β-Si3N4 [P63/m], interstitial Ir, in its lowest form at each charge | HSE (remark: not checked against measurements) | algebraically smallest eigenvalue of P_ij, the elastic dipole tensor, in the -1 charge state with E_F at the valence-band edge (positive if the crystal expands) -6.4 eV | P_2 (principal elastic dipole components ordered P_1 ≤ P_2 ≤ P_3, positive = expansive), q = -1, E_F = E_VBM 13.2 eV | elastic dipole tensor, max. principal value (q = -1, E_F at VBM, > 0 for expansion) 15.9 eV
cyclo[CH2CH2CH2CHCH]* on Mo(110) | optB88-vdW//rev-vdW-DF2 (remark: the same calculation in rev-vdW-DF2 missed its lab check on binding energies) | ΔG_ads (harmonic approximation, 200 °C, 10 Pa) -0.44 eV | ΔG_ads (harmonic approximation, 300 °C, 10 Pa) -0.16 eV | ΔG_ads (harmonic approximation, 400 °C, 10 Pa) 0.12 eV
gaseous SbMe2(NHMe), name: dimethyl(methylamido)antimony | ωB97X-D3(BJ) | shortest center-to-ligand Sb-C distance 2.135 Å | maximum centre-to-ligand Sb–C distance 2.145 Å | d(Sb–N) 2.024 Å | angle subtended at Sb by two C atoms 94 ° | narrowest C–Sb–N angle 95 ° | θ_max(C–Sb–N) 99 °
amorphous oxide with a metal composition of In:Ga:Zn = 1:1:4, O atom (bonded to 1 In and 3 Zn; 3.83 Å from the defect) at interstitial H (charge +1; as a hydroxyl; nearest metals Zn at 2.3 Å, Ga at 2.5 Å, Zn at 2.5 Å, In at 2.6 Å and Zn at 2.9 Å) | r²SCAN (remark: not checked against measurements; a learned potential made the glass; includes a lasting rearrangement of the glass; without the cell's charged background, about 0.2 eV higher per unit of positive charge; with the core hole its sign may differ) | initial-state contribution to the O 1s binding energy shift from the average over O atoms in the defect-free film 0.30 eV | ΔE_B(O 1s, initial state) with respect to the same site in the defect-free cell -0.04 eV
the gas-phase dissociation GaH(OH)2 → Ga(OH)2 + H | r2SCAN-D4//ωB97X-D3(BJ) (remark: not checked against measurements) | 0 K bond dissociation energy 3.24 eV
free pair of neutral chromium and iodine atoms, lowest electronic state found | scalar-relativistic r2SCAN | E_HOMO at R = 0.7 Å -4.48 eV | E_HOMO at R = 0.8 Å -4.12 eV | E_HOMO at R = 0.9 Å -4.79 eV | E_HOMO at R = 1 Å -4.95 eV | E_HOMO at R = 1.1 Å -4.55 eV | E_HOMO at R = 1.2 Å -4.40 eV
amorphous InGaZnO4 (cooled at 270 K/ps), O atom (neighbours Ga at 1.80 Å (which has 4 O), Ga at 1.86 Å (4 O), In at 2.38 Å (6 O)), defect-free, quenched sample 1, 1 eV broadening, energy scale calibrated to ZnO's measured peak | r2SCAN with half a core hole (remark: not checked against measurements; a learned potential made the glass) | O K-edge σ_abs at peak 1 of 3 1.48 Mb | X-ray absorption cross-section σ at the 2nd of 3 O K-edge peaks 0.75 Mb | absolute height of the 3rd of 3 oxygen K-edge absorption peaks 0.55 Mb
amorphous oxide with a metal composition of In:Ga:Zn = 1:3:2, Ga atom (bonded to 4 O; 2.80 Å from the defect) at an O vacancy holding one H (charge -1; as H on metal; the missing O was bonded to 1 In and 2 Ga; nearest metals Ga at 1.8 Å, Ga at 2.0 Å, Ga at 2.8 Å, In at 3.0 Å and Zn at 3.3 Å) | LAK on r2SCAN geometries (remark: such values missed their lab check; a learned potential made the glass; metals trap two of the electrons, and in HSE06 such forms are almost never as stable as charge +1; includes a lasting rearrangement of the glass) | ⁷¹Ga quadrupole coupling C_Q (eQV_zz/h) -15.6 MHz